Computed values

* RbCaPS4 (P21/m): r²SCAN+rVV10 mean Bader basin volume V_Bader of Rb 27.9 Å³, mean Bader basin volume V_Bader of Ca 13.6 Å³, mean Bader basin volume V_Bader of P 9.8 Å³, mean Bader basin volume V_Bader of S 31.5 Å³
* As2 Pd4 Zr1 (#136): DFT-r2SCAN mean Bader basin volume V_Bader of Zr 15.9 Å³, mean Bader basin volume V_Bader of Pd 16.6 Å³, mean Bader basin volume V_Bader of As 16.8 Å³
* Ge3 Li8 Zn2 (#167): DFT-r2SCAN mean Bader basin volume V_Bader of Li 3.8 Å³, mean Bader basin volume V_Bader of Zn 22.6 Å³, mean Bader basin volume V_Bader of Ge 40.3 Å³
* Tl3Mn2SnCl9 (P-3m1): r²SCAN+U+rVV10 mean Bader basin volume V_Bader of Tl 33.8 Å³, mean Bader basin volume V_Bader of Mn 10.8 Å³, mean Bader basin volume V_Bader of Sn 20.6 Å³, mean Bader basin volume V_Bader of Cl 29.8 Å³
* Cu2 La1 Zn1 (#166): DFT-r2SCAN mean Bader basin volume V_Bader of La 24.3 Å³, mean Bader basin volume V_Bader of Cu 17.7 Å³, mean Bader basin volume V_Bader of Zn 17.4 Å³
* C₆H₁₇GeN₃S₃ (#2): r²SCAN+rVV10 mean Bader basin volume V_Bader of N 11.7 Å³, mean Bader basin volume V_Bader of H 5.4 Å³, mean Bader basin volume V_Bader of Ge 12.9 Å³, mean Bader basin volume V_Bader of C 7.7 Å³, mean Bader basin volume V_Bader of S 33.1 Å³
* Ba1 K2 Sn1 Te4 (#121): r²SCAN+rVV10 mean Bader basin volume V_Bader of K 22.1 Å³, mean Bader basin volume V_Bader of Ba 30.0 Å³, mean Bader basin volume V_Bader of Sn 24.8 Å³, mean Bader basin volume V_Bader of Te 48.9 Å³
* Fe8 Mn1 (#139): DFT-r2SCAN mean Bader basin volume V_Bader of Mn 11.7 Å³, mean Bader basin volume V_Bader of Fe 11.9 Å³